- ordered Ta₀.₅Nb₀.₅ (space group Cmme), on the lattice of TaW: HSEsol calculated band gap 0.00 eV
- ZrPtSn (space group F-43m), +3% uniaxial strain along [001], other dimensions held: PBEsol calculated band gap 0.91 eV
- CGe2Si5 (space group R3m): HSE06 calculated band gap 0.00 eV
- Pt₃Ti₂ (space group C2/m): r2SCAN+rVV10 calculated band gap 0.00 eV
- Pd₂Ni₄Mg₃Sb₃ (space group Imm2): optB86b-vdW calculated band gap 0.00 eV
- ZnAgCsTe₂ (space group I4̄m2): HSEsol calculated band gap 1.43 eV
- ZnN₂F₂ (space group C2/m), at 1 GPa: PBEsol+D3 calculated band gap 5.25 eV
- In2AlP2As (space group P3m1), +0.5% biaxial strain in the (0001) plane: r2SCAN+D3(BJ) calculated band gap 1.42 eV
- FeRhCoSi (space group F-43m), +1% uniaxial strain along [001]: HSE06 calculated band gap 0.00 eV
- NbTaCTe₂ (space group C2/m): rVV10 calculated band gap 0.00 eV
- Fe₄ZrMg (space group F4̄3m): SCAN calculated band gap 0.00 eV
- cubic Li₃Sb: PBE0 calculated band gap 1.77 eV; vs expt.: band gap 1.25 eV (β)